Formula; Symmetry; System; Functional; ε_∞ used in AMSET
orthorhombic BaIn2Sb4; Pnma, no. 62; temperature: 600, bands: hse06, carriers: holes, doping: 19; perturbation theory (r2SCAN); 19.7
tetragonal Zn2TeS; I-42d, no. 122; temperature: 300, bands: hse06, carriers: electrons, doping: 19; perturbation theory (r2SCAN); 6.8
ScSI; Pmmn; -; perturbation theory (r2SCAN); 5.7
Zn3Te2Se; Cc; -; perturbation theory (r2SCAN); 7.4
Cd2ZnS3; Cc; -; perturbation theory (r2SCAN); 5.5
MgBeSi2As4; I-4; -; perturbation theory (r2SCAN); 9.4
4H-ZnS; P63mc; -; perturbation theory (r2SCAN); 5.4
Ag3AuTe2; I4132; -; perturbation theory (r2SCAN); 16.8
tetragonal Mg2Cd3TeS4; I-4m2, no. 119; -; perturbation theory (r2SCAN); 5.2
orthorhombic stannous tungstate (SnWO4); Pnna, no. 52; -; perturbation theory (r2SCAN); 6.4
tetragonal Al2CS; I-42d, no. 122; -; perturbation theory (r2SCAN); 6.0
CdInSbTe; R3m; -; perturbation theory (r2SCAN); 11.0